DFT results

With r2SCAN+rVV10, we obtain for Bi6/MoS2 monolayer, freestanding, with 1 in 16 top S atoms vacant (most stable isomer lying flat on the surface) (remark: the flat form isn't level) a shortest intracluster Bi–Bi distance of 2.86 Å, a d_min to surface S of 2.86 Å, a Q_Bader of the cluster of 0.86 e, a sum of the Hirshfeld spin moments of the cluster atoms of 0.7 μ_B and a cluster–support adhesion energy, E_adh (gas-phase cluster fixed in the adsorbed geometry as reference, positive for binding) of 1.89 eV.
With r2SCAN+rVV10, we obtain for CF2 adsorbate on pristine zb ZnS(110), no passivation (adsorbed as the whole molecule, 0.82 per square nanometre) (remark: this method missed its lab check; a bond of the surface opens) an E_ad (negative values indicate attraction to the surface) of -0.96 eV.